Calculated properties

formula; case; theory; remark; result
amorphous In-Ga oxide (In:Ga = 2:1); "In atom (neighbours O at 2.14, 2.17, 2.19, 2.23, 2.30 and 2.34 Å; nearest metal In at 3.10 Å; 2.68 Å from the defect) at interstitial H (charge +1; as a hydroxyl; nearest metals In at 2.4 Å, In at 2.4 Å, In at 2.7 Å, Ga at 2.7 Å and Ga at 2.9 Å)"; HSE06 ΔSCF on r2SCAN geometries; "not checked against measurements; a learned potential made the glass; without the cell's charged background, about 0.2 eV higher per unit of positive charge"; core-level In 3d binding-energy shift (relative to its element's mean in the defect-free film) 0.22 eV
amorphous InGaO_x (In/Ga = 3/1); "In atom (neighbours O at 2.09, 2.09, 2.18, 2.26, 2.28 and 2.32 Å; nearest metal Ga at 3.03 Å; 2.67 Å from the defect) at an O vacancy (charge +2; the missing O was bonded to 2 In and 2 Ga; nearest metals Ga at 2.0 Å, Ga at 2.1 Å, In at 2.6 Å, In at 2.7 Å and In at 3.6 Å)"; r2SCAN ΔSCF; "not checked against measurements; a learned potential made the glass; without the cell's charged background, about 0.2 eV higher per unit of positive charge"; core-level In 3d binding-energy shift (relative to its element's mean in the defect-free film) 0.16 eV
InP (indium phosphide); Ag_In defect, charge -2, atom: In with 4 P at 2.52 to 2.58 Å, 4.1 Å from the defect; PBEsol ΔSCF on r2SCAN geometries; "such values missed their lab check, which had only other elements; one k-point can split like atoms by about 0.3 eV"; core-level In 3d binding-energy shift (relative to the perfect crystal) -0.56 eV
amorphous In-Ga-Zn oxide (In:Ga:Zn = 3:1:1); "In atom (with a share of the trapped electrons; neighbours O at 2.12, 2.13, 2.27 and 2.38 Å; nearest metal Ga at 2.76 Å; 1.62 Å from the defect) at an O vacancy (charge 0; the missing O was bonded to 2 In and 1 Ga; nearest metals In at 1.6 Å, Ga at 1.7 Å, In at 2.2 Å, In at 3.1 Å and Zn at 3.5 Å)"; r2SCAN ΔSCF; "not checked against measurements; a learned potential made the glass"; core-level In 3d binding-energy shift (relative to its element's mean in the defect-free film) -0.17 eV